First-principles data

Compound; Symmetry; Case; Theory; Remark; Result
monoclinic TiTa2W3; P2/m, No. 10; +2.4% equibiaxial strain in (100); optB88-vdW; -; "density of states N(E) averaged over approximately EF ± 0.2 eV 1.062 states/eV per atom; strain energy 19.68 meV atom⁻¹; average in-plane normal stress (+ tensile, − compressive) 7.565 GPa"
Pd2FeNiO4; C2/m; -; r²SCAN; -; "density of states N(E) averaged over approximately EF ± 0.2 eV 0.471 states/eV per atom; spin polarisation of the electronic states near the Fermi level 46.95 %; largest on-site spin moment 3.564 μ_B"
L12 NbRu3; -; -; GGA-PBE; -; "density of states N(E) averaged over approximately EF ± 0.2 eV 1.146 states/eV per atom; mean Fermi velocity ⟨vF⟩ 4.772 10⁵ m/s"
trigonal ordered Cd0.25Zn0.75S0.75Se0.25; P3m1, No. 156; -; PET-OMat-S (machine-learned potential); -; "GH 26.01 GPa; Young's modulus (Voigt–Reuss–Hill average) 68.28 GPa; stiffness matrix element C11 94.73 GPa; stiffness matrix element C12 45.55 GPa; stiffness matrix element C13 37.11 GPa; stiffness matrix element C33 119.0 GPa"
VHfSi2; Pmmm; -; DFT-LDA; -; enthalpy of formation -0.4 eV/atom
orthorhombic SnPbO3; Amm2, No. 38; -1.2% equibiaxial strain in (001); AM05; -; electron band mass 0.25 mₑ
tetragonal Ba3Ru2O7; I4/mmm, No. 139; uniaxial [001] strain of +2%; MACE-MPA-0 (machine-learned potential); -; "strain energy 2.130 meV atom⁻¹; tension-positive uniaxial stress 2.213 GPa"
trigonal MgZn2O3; P3m1, No. 156; -; DFT-LDA; -; cell volume per atom 12 Å³/atom
tetragonal Y6AlC2Pb; P4/mmm, No. 123; -; PET-OMAD-S (machine-learned potential); -; K0 79 GPa
monoclinic LaZrFe4Si4; C2/m, No. 12; -; SevenNet-0 (machine-learned potential); -; lowest zone-center optical phonon frequency (negative if imaginary) 100.5 1/cm
tetragonal TaNbO5; I4mm, No. 107; pressure: 6 GPa; GGA-PBE; -; calculated band gap 1.4 eV
La2PbSnO6; R-3; -; HSE; -; calculated band gap 3.4 eV
HfSi7C8; P3m1; on the lattice of GeSi7C8; GGA-PBE; -; calculated smallest direct gap 1.463 eV
tetragonal Sr2RuTaO6; P4/mmm, No. 123; uniaxial [110] strain of +1.5%; SevenNet-l3i5 (machine-learned potential); -; "strain energy 1.639 meV atom⁻¹; tension-positive uniaxial stress 2.690 GPa"
tetragonal ordered Ba0.5Ca0.5ZrO3; P4/mmm, No. 123; -; HSE06@PBE; -; calculated smallest direct gap 5.457 eV
tetragonal PbAl2ZrO6; P4/mmm, No. 123; -; DFT-LDA; doubtful; orientationally averaged effective hole mass (harmonic average) 0.463 mₑ
orthorhombic PVO4; Cmmm, No. 65; lattice parameters set to PNbO4 values; GGA-PBEsol; -; magnetic moment 0.2 Bohr magnetons per atom
BaCaRu2O6; P4/mmm; -; DFT-LDA; -; "density of states N(E) averaged over approximately EF ± 0.2 eV 0.806 states/eV per atom; spin polarisation of the electronic states near the Fermi level 10.62 %; largest on-site spin moment 0.637 μ_B"
tetragonal Ba2SbI; P4/mmm, No. 123; +2.4% equibiaxial strain in (001); GGA-PBE; -; cell volume per atom 47 Å³/atom
RbKPb2I6; P4/mmm; -; GGA-PBEsol; -; "crystallographic density Dx 4.425 g cm⁻³; mean NN distance 3.380 Å; unit-cell parameter a 6.249 Å; lattice parameter c 12.50 Å; mean Rb-site bond distance (CN = 12) 4.433 Å"
orthorhombic Rb2Ni3S4; Fmmm, No. 69; -2.25% [010] uniaxial strain, lateral dimensions fixed; LAK; -; electron band mass 1.05 mₑ
orthorhombic ordered Ba1.5Sr0.5ZrO4; Amm2, No. 38; uniaxial [001] strain of +1.5%; r²SCAN; doubtful; electron band mass 0.55 mₑ
hexagonal AgCo; P-6m2, No. 187; -; GGA-PBE; -; "density of states N(E) averaged over approximately EF ± 0.2 eV 1.033 states/eV per atom; mean Fermi velocity ⟨vF⟩ 3.297 10⁵ m/s; spin polarisation of the electronic states near the Fermi level -70.58 %; largest on-site spin moment 1.772 μ_B"
rhombohedral ordered AgTa0.5Nb0.5O3; R3, No. 146; -; MACE-MPA-0 (machine-learned potential); -; "stiffness matrix element C44 29.68 GPa; Poisson's ratio νH in the Hill approximation 0.357; longitudinal acoustic velocity (polycrystalline average) 4.787 km s⁻¹; transverse wave speed cT in a polycrystalline solid 2.260 km s⁻¹; Debye temperature derived from elastic moduli 324.6 K"